Computed values

crystal	space group	case	theory	remark	electron effective mass [m_e]
B₆N₃As₂P	P31m, trigonal	-	GFN1-xTB (tight binding)	-	0.56
ordered Mg₀.₅Zn₀.₅Cl₂	P2/m, monoclinic	atomically thin sheet, layer count 1	GLLB-SC	doubtful	0.69
La3Y3TaNbO14	P1	-	DFT-PBEsol	doubtful	1.60
Sc₃InGa₂N₆	R3, rhombohedral	-	r2SCAN+D3(BJ)	-	0.22
GeSeS	I212121	-	r2SCAN+D3(BJ)	-	0.52
Sr2CaAsBr3	P4/mmm	-	DFT (r2SCAN)	-	0.42
MgCdZn2O4	Amm2	-	DFT (r2SCAN)	-	0.23
orthorhombic SnSe	Pnma, orthorhombic	atomically thin sheet, number of layers: 2	rev-vdW-DF2	-	0.14